Computed values

When an O vacancy near the interface of amorphous Al2O3 on amorphous InGa3Zn2O8 (2.8 Å into the amorphous InGa3Zn2O8 from interface 2, at a site bonded to 3 Ga + 1 Zn) is calculated with HISS (remark: one site in one model; a metastable level in HSE06; the glass itself may hold the carrier; the same calculation in HSE06 missed its lab check), the ε(+1/0) − E_VBM, a-InGa3Zn2O8 is 2.97 eV. We ran HSE06 on oxygen vacancy near the a-HfO2/a-InGa3Zn2O8 interface (6.3 Å from interface 1 in a-InGa3Zn2O8, coordinated by 2 Ga and 1 In) (remark: one site in one model; a metastable level; the glass itself may hold the carrier; a nearby site is lower; a lower state of another sort isn't counted; a lower structure may be missing; this method missed its lab check) and found that its ε(+2/+1) − E_VBM, a-InGa3Zn2O8 is 2.75 eV, its CTL (+2/+1) depth below the a-InGa3Zn2O8 CBM is 0.11 eV, its ε(+2/+1) − E_VBM, a-HfO2 is 2.38 eV and its CTL (+2/+1) depth below the a-HfO2 CBM is 3.18 eV.